Computed values

r²SCAN run on amorphous Ga-Zn-O with Ga:Zn = 2:1, O atom (bonded to 2 Ga and 1 Zn; 2.95 Å from the defect) at an O vacancy (charge 0; the missing O was bonded to 3 Ga; nearest metals Ga at 1.6 Å, Ga at 1.7 Å, Zn at 3.4 Å, Zn at 3.4 Å and Ga at 3.5 Å) (remark: not checked against measurements; a learned potential made the glass; includes a lasting rearrangement of the glass; with the core hole its sign may differ) finished: initial-state ΔBE(O 1s) vs. the O mean in the defect-free film = -0.24 eV, initial-state O 1s core-level binding energy shift relative to the same atom in the defect-free structure = 0.03 eV
r²SCAN run on amorphous In-Zn-O with In:Zn = 5:1, O atom (bonded to 3 In and 1 Zn; 2.79 Å from the defect) at interstitial H (charge +1; as a hydroxyl; nearest metals In at 2.6 Å, In at 2.7 Å, In at 2.8 Å, In at 2.9 Å and In at 3.1 Å) (remark: not checked against measurements; a learned potential made the glass; without the cell's charged background, about 0.2 eV higher per unit of positive charge; with the core hole its sign may differ) finished: initial-state ΔBE(O 1s) vs. the O mean in the defect-free film = -0.22 eV, initial-state O 1s core-level binding energy shift relative to the same atom in the defect-free structure = -0.03 eV
r²SCAN run on amorphous In-Ga-Zn oxide (In:Ga:Zn = 1:4:1), O atom (neighbours Zn at 1.93 Å (which has 5 O), Zn at 1.95 Å (4 O), Ga at 2.05 Å (5 O), In at 2.47 Å (4 O); 3.47 Å from the defect) at an O vacancy (charge 0; the missing O was bonded to 1 In, 1 Ga and 1 Zn; nearest metals Ga at 1.5 Å, In at 1.8 Å, Zn at 2.5 Å, Ga at 3.3 Å and Ga at 3.5 Å) (remark: not checked against measurements; a learned potential made the glass; with the core hole its sign may differ) finished: initial-state ΔBE(O 1s) vs. the O mean in the defect-free film = -0.33 eV, initial-state O 1s core-level binding energy shift relative to the same atom in the defect-free structure = -0.41 eV
r²SCAN run on a-InGaZnO (In:Ga:Zn = 1:2:1), O atom (neighbours Ga at 1.82 Å (which has 4 O), Ga at 1.86 Å (4 O), In at 2.42 Å (5 O); 2.65 Å from the defect) at an O vacancy holding one H (charge -1; as H on metal; the missing O was bonded to 2 In, 1 Ga and 1 Zn; nearest metals Zn at 1.9 Å, In at 2.3 Å, In at 2.3 Å, Ga at 2.5 Å and In at 3.4 Å) (remark: not checked against measurements; a learned potential made the glass; it may ionize in a larger cell; metals trap two of the electrons, and in HSE06 such forms are almost never as stable as charge +1; without the cell's charged background, about 0.2 eV higher per unit of positive charge; with the core hole its sign may differ) finished: initial-state ΔBE(O 1s) vs. the O mean in the defect-free film = -0.23 eV, initial-state O 1s core-level binding energy shift relative to the same atom in the defect-free structure = -0.31 eV
r²SCAN run on amorphous In-Zn-O with In:Zn = 1:5, O atom (bonded to 4 Zn; 2.97 Å from the defect) at an O vacancy holding one H (charge -1; as H on metal; the missing O was bonded to 1 In and 3 Zn; nearest metals Zn at 1.8 Å, Zn at 2.0 Å, Zn at 2.2 Å, In at 2.7 Å and Zn at 3.0 Å) (remark: not checked against measurements; a learned potential made the glass; it may ionize in a larger cell; metals trap two of the electrons, and in HSE06 such forms are almost never as stable as charge +1; includes a lasting rearrangement of the glass; without the cell's charged background, about 0.2 eV higher per unit of positive charge; with the core hole its sign may differ) finished: initial-state ΔBE(O 1s) vs. the O mean in the defect-free film = 0.62 eV, initial-state O 1s core-level binding energy shift relative to the same atom in the defect-free structure = 0.07 eV
r²SCAN run on a-InGaZnO (In:Ga:Zn = 4:1:1), O atom (bonded to 3 In and 1 Zn; 3.98 Å from the defect) at interstitial H (charge +1; as a hydroxyl; nearest metals In at 2.5 Å, Zn at 2.5 Å, In at 2.6 Å, In at 2.8 Å and In at 3.0 Å) (remark: not checked against measurements; a learned potential made the glass; without the cell's charged background, about 0.2 eV higher per unit of positive charge; with the core hole its sign may differ) finished: initial-state ΔBE(O 1s) vs. the O mean in the defect-free film = 0.53 eV, initial-state O 1s core-level binding energy shift relative to the same atom in the defect-free structure = 0.10 eV
r²SCAN run on amorphous In-Ga-Zn oxide (In:Ga:Zn = 2:1:3), O atom (bonded to 1 In, 1 Ga and 2 Zn; 3.45 Å from the defect) at an O vacancy (charge 0; the missing O was bonded to 2 In and 1 Zn; nearest metals In at 1.7 Å, In at 2.2 Å, Zn at 2.4 Å, In at 3.0 Å and In at 3.1 Å) (remark: not checked against measurements; a learned potential made the glass; with the core hole its sign may differ) finished: initial-state ΔBE(O 1s) vs. the O mean in the defect-free film = 0.38 eV, initial-state O 1s core-level binding energy shift relative to the same atom in the defect-free structure = -0.19 eV
r²SCAN run on amorphous Ga-Zn-O with Ga:Zn = 5:1, O atom (bonded to 3 Ga; 3.06 Å from the defect) at an O vacancy (charge 0; the missing O was bonded to 3 Ga; nearest metals Ga at 1.5 Å, Ga at 1.7 Å, Ga at 2.4 Å, Ga at 3.1 Å and Ga at 3.4 Å) (remark: not checked against measurements; a learned potential made the glass; with the core hole its sign may differ) finished: initial-state ΔBE(O 1s) vs. the O mean in the defect-free film = 0.67 eV, initial-state O 1s core-level binding energy shift relative to the same atom in the defect-free structure = 0.35 eV
r²SCAN run on a-InGaZnO (In:Ga:Zn = 2:3:1), O atom (bonded to 1 In and 2 Ga; 3.40 Å from the defect) at an O vacancy (charge +2; the missing O was bonded to 2 Ga and 1 Zn; nearest metals Ga at 2.0 Å, Zn at 2.1 Å, Zn at 2.7 Å, Ga at 3.2 Å and Ga at 3.2 Å) (remark: not checked against measurements; a learned potential made the glass; includes a lasting rearrangement of the glass; without the cell's charged background, about 0.2 eV higher per unit of positive charge; with the core hole its sign may differ) finished: initial-state ΔBE(O 1s) vs. the O mean in the defect-free film = 0.35 eV, initial-state O 1s core-level binding energy shift relative to the same atom in the defect-free structure = -0.04 eV
r²SCAN run on amorphous In-Zn oxide (In:Zn = 1:3), O atom (neighbours Zn at 1.94 Å (which has 4 O), Zn at 1.98 Å (4 O), In at 2.14 Å (5 O), In at 2.49 Å (6 O); 2.4 Å from the defect) at interstitial H (charge -1; as H on metal; nearest metals Zn at 1.7 Å, In at 1.9 Å, Zn at 2.2 Å, In at 2.5 Å and Zn at 2.9 Å) (remark: not checked against measurements; a learned potential made the glass; usually not the lowest form at this charge; without the cell's charged background, about 0.2 eV higher per unit of positive charge; with the core hole its sign may differ) finished: initial-state ΔBE(O 1s) vs. the O mean in the defect-free film = -0.46 eV, initial-state O 1s core-level binding energy shift relative to the same atom in the defect-free structure = -0.61 eV
r²SCAN run on a-InGaZnO (In:Ga:Zn = 3:2:1), O atom (bonded to 2 In and 1 Ga; 2.71 Å from the defect) at an O vacancy (charge 0; the missing O was bonded to 2 In and 1 Ga; nearest metals In at 1.5 Å, In at 1.8 Å, Ga at 2.2 Å, In at 3.6 Å and Ga at 3.7 Å) (remark: not checked against measurements; a learned potential made the glass; the structure isn't a minimum in HSE06; with the core hole its sign may differ) finished: initial-state ΔBE(O 1s) vs. the O mean in the defect-free film = -0.56 eV, initial-state O 1s core-level binding energy shift relative to the same atom in the defect-free structure = 0.24 eV
r²SCAN run on amorphous In-Ga-Zn oxide (In:Ga:Zn = 3:1:1), O atom (neighbours Ga at 1.85 Å (which has 4 O), Ga at 1.88 Å (5 O), Ga at 1.99 Å (5 O)), defect-free, quenched sample 7 (remark: not checked against measurements; a learned potential made the glass) finished: initial-state ΔBE(O 1s) vs. the O mean in the defect-free film = 0.02 eV
r²SCAN run on a-InGaZnO (In:Ga:Zn = 2:1:1), O atom (bonded to 2 In and 1 Zn; 2.98 Å from the defect) at an O vacancy holding one H (charge -1; as H on metal; the missing O was bonded to 3 In and 1 Zn; nearest metals Zn at 1.7 Å, In at 1.9 Å, In at 2.0 Å, In at 2.4 Å and Ga at 3.7 Å) (remark: not checked against measurements; a learned potential made the glass; it may ionize in a larger cell; metals trap two of the electrons, and in HSE06 such forms are almost never as stable as charge +1; without the cell's charged background, about 0.2 eV higher per unit of positive charge; with the core hole its sign may differ) finished: initial-state ΔBE(O 1s) vs. the O mean in the defect-free film = -0.64 eV, initial-state O 1s core-level binding energy shift relative to the same atom in the defect-free structure = 0.09 eV
r²SCAN run on amorphous In-Zn-O with In:Zn = 1:2, O atom (of a hydroxyl; neighbours Zn at 1.97 Å (which has 4 O), Zn at 2.02 Å (4 O), Zn at 2.14 Å (4 O); H at 0.969 Å; 0.97 Å from the defect) at interstitial H (charge -1; as a hydroxyl; nearest metals Zn at 2.5 Å, Zn at 2.6 Å, Zn at 2.7 Å, Zn at 2.8 Å and Zn at 2.9 Å) (remark: not checked against measurements; a learned potential made the glass; it may ionize in a larger cell; metals trap two of the electrons, and in HSE06 such forms are almost never as stable as charge +1; includes a lasting rearrangement of the glass; without the cell's charged background, about 0.2 eV higher per unit of positive charge; with the core hole its sign may differ) finished: initial-state ΔBE(O 1s) vs. the O mean in the defect-free film = 0.95 eV, initial-state O 1s core-level binding energy shift relative to the same atom in the defect-free structure = 0.57 eV
r²SCAN run on a-InGaZnO (In:Ga:Zn = 5:1:3), O atom (bonded to 1 In, 1 Ga and 2 Zn; 2.79 Å from the defect) at interstitial H (charge -1; as a hydroxyl; nearest metals Zn at 2.3 Å, In at 2.6 Å, Ga at 2.8 Å, In at 2.9 Å and Zn at 3.0 Å) (remark: not checked against measurements; a learned potential made the glass; it may ionize in a larger cell; metals trap two of the electrons, and in HSE06 such forms are almost never as stable as charge +1; without the cell's charged background, about 0.2 eV higher per unit of positive charge; with the core hole its sign may differ) finished: initial-state ΔBE(O 1s) vs. the O mean in the defect-free film = -0.45 eV, initial-state O 1s core-level binding energy shift relative to the same atom in the defect-free structure = -0.23 eV
r²SCAN run on amorphous In-Ga-O with In:Ga = 2:1, O atom (bonded to 2 In and 1 Ga; 3.93 Å from the defect) at an O vacancy (charge +2; the missing O was bonded to 2 In and 1 Ga; nearest metals Ga at 2.1 Å, In at 2.3 Å, In at 2.4 Å, In at 3.4 Å and In at 3.6 Å) (remark: not checked against measurements; a learned potential made the glass; without the cell's charged background, about 0.2 eV higher per unit of positive charge; with the core hole its sign may differ) finished: initial-state ΔBE(O 1s) vs. the O mean in the defect-free film = 0.22 eV, initial-state O 1s core-level binding energy shift relative to the same atom in the defect-free structure = -0.13 eV